Calculated properties

When the band of the Hf-O stretch of OH bonded to Hf (mixed with the antisymmetric Hf-O stretch of O bonded to two Hf; one mode per cell) at the reacting site after the step Hf-O-H* + HfCl4 → Hf-O-HfCl3* + HCl (earlier: HfCl4 binds at O-H and loses Cl as HCl, then H2O replaces the grafted group's Cl with OH, releasing HCl (three times)) on α-cristobalite SiO2(101) with 4.9 single silanols per nm² (1.6 nm² cell) is calculated with DFT-PBEsol (remark: not checked against measurements; the product may have lower forms; less sure, as it couples to atoms that were held; rough, from few k-points), the integrated IR absorption intensity per cell, summed over both in-plane polarisations is 480 km/mol.
When the band of the Si-Si stretch of SiH3 bonded to Si (mixed with the motion of the slab's own bonds; 2 modes per cell) at the reacting site after the step Si2H6(g) → SiH3* + SiH3* (at two neighbouring top atoms (bare Si and bare Si)) on (111)-oriented silicon with hydrogen surface termination outside the reaction site (1.2 nm² cell) is calculated with r2SCAN+rVV10 (remark: not checked against measurements; the product may have lower forms), the absolute IR intensity A per cell (E-field perpendicular to the surface) is 0.0 km/mol.